| Compound | Symmetry | Method | Remark | ω_max(Γ) [1/cm] |
|---|---|---|---|---|
| Sc3BiSe2 | Immm | PET-OMAD-S (machine-learned potential) | without LO-TO splitting | 270 |